{"compound": "wurtzite AlN", "system": "Sb dopant on a N site (SbN), total magnetization (μB): 1 for q = +1, 0 for q = 0", "method": "DD-r2SCAN", "remark": "such values missed their lab check", "vertical emission energy for recombination of a conduction band electron with the defect in charge state +1 [eV]": 3.37, "vertical optical transition energy for electron ionization at q = 0 [eV]": 4.94, "vertical PL energy, valence band hole captured by the defect at q = 0 [eV]": 1.71, "vertical valence-band-to-defect transition energy, initial charge +1 [eV]": 3.28}
{"compound": "α-cristobalite SiO2(101) with 4.9 single silanols per nm²", "system": "band of the O-C stretch of CH3 bonded to O (mixed with the Hf-O stretch of O bonded to C and Hf; the highest in wavenumber of 3 such; one mode per cell) at the reacting site before the step O-Hf(OMe)3* → O-HfH(OMe)2* + H2C=O (earlier: Hf(OMe)4 monomer binds at O-H and loses OMe as MeOH), 1.6 nm² cell", "method": "PBEsol", "remark": "not checked against measurements; rough, from few k-points", "per-cell infrared absorption intensity summed over x and y in the surface plane [km/mol]": 160}
{"compound": "clean monoclinic HfO₂(001) surface", "system": "Cl atom (in Cl3Si; bonded to Si; one of 2 alike) of reacted SiCl4 (split into Cl3Si (on Hf and O) and Cl (on Hf)), adsorption density 0.95 nm⁻²", "method": "r2SCAN on r2SCAN+rVV10 geometries", "remark": "the surface is metastable, as it has a lower form; includes a rearrangement of the slab; other products may be lower", "net Bader charge of the chlorine atom in the ground state [e]": -0.72, "q_Bader(Cl) with the core hole (hole charge included) [e]": 0.06, "Bader electrons gained by the adsorbate upon core-hole creation (overestimates the charge transfer)": 0.15, "spread of the Cl 2p3/2 initial-state shifts across like atoms (highest minus lowest) [eV]": 0.07}
{"compound": "the reaction SiH3SiHSiH3* → SiH3SiH* + SiH3* on Si/Ti-terminated Ti5Si3(0001)", "method": "rev-vdW-DF2", "remark": "not checked against measurements; the program warned about an electronic state", "reaction energy with each species adsorbed separately [eV]": -1.16}
{"compound": "HfZrO₄", "space_group": "No. 2", "system": "Fe dopant on a Hf site (FeHf), ordered phase of the alloy", "method": "HSE06", "remark": "this method missed its lab check on levels", "FWHM at room temperature of the luminescence from hole capture by a centre of charge -2 [eV]": 0.64}
{"compound": "a-InGaZnO₄ (cooling rate 3 K/ps)", "system": "O atom (bonded to 1 In, 1 Ga and 1 Zn; 3.43 Å from the defect) at an O vacancy holding one H (charge -1; as H on metal; the missing O was bonded to 2 Ga and 2 Zn; nearest metals Ga at 1.6 Å, Zn at 1.7 Å, Zn at 2.0 Å, Ga at 2.5 Å and Zn at 3.4 Å)", "method": "HSE06 on r2SCAN geometries", "remark": "such values missed their lab check; a learned potential made the glass; it may ionize in a larger cell; metals trap two of the electrons, and in HSE06 such forms are almost never as stable as charge +1", "oxygen-17 quadrupolar coupling C_Q [MHz]": 5.74}
{"compound": "amorphous In-Ga-Zn oxide (In:Ga:Zn = 1:3:2)", "system": "Zn atom (bonded to 4 O; 2.69 Å from the defect) at an O vacancy holding two H (charge +2; as one H on metal and a hydroxyl; the missing O was bonded to 2 Ga and 2 Zn; nearest metals Zn at 1.5 Å, Ga at 1.9 Å, Zn at 2.2 Å, Ga at 2.3 Å and Ga at 3.3 Å)", "method": "LAK on r2SCAN geometries", "remark": "such values missed their lab check; a learned potential made the glass", "electric quadrupole interaction constant C_Q(⁶⁷Zn) [MHz]": 31.3}
{"compound": "short-circuited metal-ferroelectric-metal capacitor with (001)-oriented Pca21 Hf₀.₅Zr₀.₅O₂ and RuAl(110) electrodes", "system": "film 8 cation planes thick, ordered alloy, RuAl (CsCl type) coherently strained to the film, abrupt single-domain model, polarization relative to cubic fluorite, top interface with 1/2 N added per outermost cation, polarized toward the top interface", "method": "r2SCAN+rVV10", "remark": "not checked against measurements", "zero-field surface-normal polarization of the local structure at mid-thickness (cubic fluorite taken as P = 0) [μC cm⁻²]": 52.3, "electric displacement field at the center of the film [μC cm⁻²]": 51.7, "perpendicular strain ε⊥ at the centre of the film, measured from bulk with the same in-plane lattice [%]": 0.0, "bulk-averaged out-of-plane polar cation–anion offset Δz_bulk [Å]": 0.29}
{"compound": "initially bare W(110), after adding 14.2 F per nm²", "system": "one impact of a neutral 15 eV Ar atom, incident along the normal, aimed at a point 0.1 Å from the highest atom, which is F, on a line that passes 0.08 Å from F 1.6 Å above the top and 1.37 Å from W at the top, slab at 0 K, depths below the host's highest atom, negative above it", "method": "r2SCAN molecular dynamics", "remark": "one trajectory, not a mean", "projectile–nearest-atom separation at 75.9 fs [Å]": 3.31, "projectile–nearest-atom separation at 92.2 fs [Å]": 3.56}
{"compound": "Ga diffusion along the coincidence interface of Rh(111) with Al-terminated α-Al2O3(0001)", "system": "matched at 3:1 surface cells, rotated by 30°, Al2O3 strained by -2.2% and -2.2%", "method": "r2SCAN", "remark": "this method missed its lab check; an idealized interface; the cell's two interfaces act on each other across the thin layer", "Ea along [-101], with any defect formation energy included [eV]": 2.01, "Ea along [1-21], with any defect formation energy included [eV]": 2.01, "activation energy difference relative to bulk diffusion, along the easiest direction [eV]": -1.36, "minimum Qgb plus segregation energy, relative to lattice diffusion [eV]": -1.70}
{"compound": "Mo(110)/wz-Al₀.₆₇Sc₀.₃₃N(0001)/Mo(110) heterostructure under short-circuit conditions", "system": "8 cation planes thick, ordered alloy with zigzag chains of the rarer cation, bcc Mo strained to fit the film, single domain, with 1/3 F added for each outermost cation at its top interface, polarized toward the top interface", "method": "RPBE on r2SCAN+rVV10 geometries", "remark": "the same calculation in HSE06 missed its lab check", "electron Schottky barrier height with polarization pointing away from the interface [eV]": 0.87, "electron barrier height for polarization directed toward the interface [eV]": 1.22, "hole SBH at the interface on the tail side of the polarization vector [eV]": 2.11, "hole injection barrier at the electrode to which the polarization points [eV]": 1.76}
{"compound": "V_O in amorphous In-Sn-O (In:Sn = 5:1 at. ratio)", "system": "mean over sites, Fermi level at the conduction band minimum, against ½O₂", "method": "r2SCAN", "remark": "a learned potential made the glass; not checked against measurements; some of its traps are shallow in r2SCAN, and may ionise in a larger cell; at some sites another trap is over 1 eV lower", "defect formation energy, q = 0 [eV]": 3.51}